intermetallic CrFeRh4Ga2 (P4/mmm), palladium dopant on a rhodium site, on 1 of 16 sublattice sites / r2SCAN / a-axis lattice constant: 4.267 Å / c-axis lattice parameter: 5.963 Å / average of the 8 shortest interatomic distances from the doping site: 2.624 Å / relative variation of the volume per atom: 0.498 %
intermetallic VRh6Ga (P4/mmm), silver dopant on a rhodium site (next to 8 Rh and 4 V), on 1 of 24 sublattice sites / r2SCAN / a-axis lattice constant: 3.814 Å / c-axis lattice parameter: 7.536 Å / average of the 12 shortest interatomic distances from the doping site: 2.704 Å / relative variation of the volume per atom: 0.640 %